Calculated properties

[r2SCAN+SOC] La3AuAg3 (#44), (010) facet, 9.4 Å film: D(E) averaged from about 0.2 eV below to about 0.2 eV above E_F = 0.998 states/eV per atom
[HLE17] HfTaV2S8 (P2/m), sheet, 1 layer: D(E) averaged from about 0.2 eV below to about 0.2 eV above E_F = 0.338 states/eV per atom, spin polarisation of the electronic states near the Fermi level = 93.38 %, maximum atom-resolved spin moment = 1.776 μB
[vdW-DF2] TiNb2Si2 (#127), (101) facet, 9.2 Å film: D(E) averaged from about 0.2 eV below to about 0.2 eV above E_F = 0.600 states/eV per atom
[DFT-PBEsol] Y3Rh2NiIn3 (P-62m): D(E) averaged from about 0.2 eV below to about 0.2 eV above E_F = 0.632 states/eV per atom
[DFT-r2SCAN] Sc2ZrN3, (001)-oriented slab, about 10 Å thick ({110} on the underlying cubic axes), with Al for the outermost Sc: D(E) averaged from about 0.2 eV below to about 0.2 eV above E_F = 0.347 states/eV per atom
[DFT-PBEsol] NpPd2Si2 (#139), (100) facet, 4.0 Å film (remark: not the ground state): D(E) averaged from about 0.2 eV below to about 0.2 eV above E_F = 1.837 states/eV per atom, spin polarisation of the electronic states near the Fermi level = 63.91 %, maximum atom-resolved spin moment = 3.654 μB
[r2SCAN+SOC] Sc4HfAl2 (R-3m): D(E) averaged from about 0.2 eV below to about 0.2 eV above E_F = 0.960 states/eV per atom
[DFT-PBEsol] LaZn4 (#63), (110) facet, 21.3 Å film (remark: doubtful): D(E) averaged from about 0.2 eV below to about 0.2 eV above E_F = 0.637 states/eV per atom
[DFT-PBEsol] In8Al (#139), (100) facet, 20.3 Å film: D(E) averaged from about 0.2 eV below to about 0.2 eV above E_F = 0.453 states/eV per atom
[r2SCAN+rVV10] WAl (#227), (110) facet, 8.8 Å film: D(E) averaged from about 0.2 eV below to about 0.2 eV above E_F = 0.559 states/eV per atom
[HSE03] PdPtGe (#186): D(E) averaged from about 0.2 eV below to about 0.2 eV above E_F = 0.260 states/eV per atom
[DFT-PBEsol] Ba2Pt6GeAs (#166), (11-20) facet, 10.0 Å film: D(E) averaged from about 0.2 eV below to about 0.2 eV above E_F = 0.412 states/eV per atom
[r2SCAN-L] Mg4IrCu (#123): D(E) averaged from about 0.2 eV below to about 0.2 eV above E_F = 0.305 states/eV per atom
[DFT-r2SCAN] Fe5Ir (#123), (110) facet, 7.9 Å film: D(E) averaged from about 0.2 eV below to about 0.2 eV above E_F = 0.723 states/eV per atom, spin polarisation of the electronic states near the Fermi level = -55.22 %, maximum atom-resolved spin moment = 3.210 μB
[DFT-r2SCAN] PtNi2Ag3O6 (#12), (010) facet, 9.0 Å film: D(E) averaged from about 0.2 eV below to about 0.2 eV above E_F = 0.415 states/eV per atom, spin polarisation of the electronic states near the Fermi level = 69.23 %, maximum atom-resolved spin moment = 1.429 μB
[MS-PBEl] NiSbTe (P213), (110) surface, 8.9 Å film: D(E) averaged from about 0.2 eV below to about 0.2 eV above E_F = 0.455 states/eV per atom
[HSE03] YNi2Cu4, (101)-oriented slab, about 8 Å thick (on the ordered crystal's own axes): D(E) averaged from about 0.2 eV below to about 0.2 eV above E_F = 0.446 states/eV per atom
[HSE03] Nb5Mo4 (#139), (100) facet, 14.4 Å film: D(E) averaged from about 0.2 eV below to about 0.2 eV above E_F = 0.742 states/eV per atom
[v2-sregTM] HgBi2 (#164), (10-10) facet, 11.7 Å film: D(E) averaged from about 0.2 eV below to about 0.2 eV above E_F = 0.515 states/eV per atom
[DFT-r2SCAN] MoMn2Al (P4/mmm), (110) surface, 6.2 Å film (remark: doubtful): D(E) averaged from about 0.2 eV below to about 0.2 eV above E_F = 0.673 states/eV per atom, spin polarisation of the electronic states near the Fermi level = 2.37 %, maximum atom-resolved spin moment = 3.788 μB
[r2SCAN+D3(BJ)-ATM] WPd2Ag (P4/mmm), (110) surface, 5.9 Å film: D(E) averaged from about 0.2 eV below to about 0.2 eV above E_F = 0.478 states/eV per atom
[r2SCAN+SOC] Hf8Si (#139), (100) facet, 18.6 Å film: D(E) averaged from about 0.2 eV below to about 0.2 eV above E_F = 0.911 states/eV per atom
[DFT-HSE06] FeCo3Pd3 (#44), (010) facet, 7.1 Å film: D(E) averaged from about 0.2 eV below to about 0.2 eV above E_F = 0.319 states/eV per atom, spin polarisation of the electronic states near the Fermi level = -33.32 %, maximum atom-resolved spin moment = 3.459 μB
[DFT (LDA)] RuPtP (#216), (110) facet, 15.7 Å film (remark: doubtful): D(E) averaged from about 0.2 eV below to about 0.2 eV above E_F = 0.523 states/eV per atom
[DFT-PBEsol] IrCoNi2Al4 (#107), (100) facet, 6.0 Å film: D(E) averaged from about 0.2 eV below to about 0.2 eV above E_F = 0.647 states/eV per atom
[DFT-PBEsol] YbTl3, (111)-oriented slab, about 8 Å thick (remark: doubtful): D(E) averaged from about 0.2 eV below to about 0.2 eV above E_F = 0.700 states/eV per atom
[DFT-PBEsol] NbPtCu, (11-20)-oriented slab, about 9 Å thick, with Li for the outermost Cu: D(E) averaged from about 0.2 eV below to about 0.2 eV above E_F = 0.990 states/eV per atom
[r2SCAN+D3(BJ)-ATM] Nb7Mo (#139), (100) facet, 6.9 Å film (remark: doubtful): D(E) averaged from about 0.2 eV below to about 0.2 eV above E_F = 1.248 states/eV per atom
[DFT-PBEsol] Bi3Se3O (#176), (0001) facet, 15.1 Å film: D(E) averaged from about 0.2 eV below to about 0.2 eV above E_F = 0.453 states/eV per atom
[v2-sregTM] ZrCoSi (#129), (100) facet, 9.3 Å film: D(E) averaged from about 0.2 eV below to about 0.2 eV above E_F = 0.716 states/eV per atom
[DFT-HSE06] ordered MgIn0.8Al0.2 (#123): D(E) averaged from about 0.2 eV below to about 0.2 eV above E_F = 0.328 states/eV per atom
[DFT-HSE06] LaAu4AgGa2 (#166), (11-20) facet, 4.4 Å film (remark: doubtful): D(E) averaged from about 0.2 eV below to about 0.2 eV above E_F = 0.544 states/eV per atom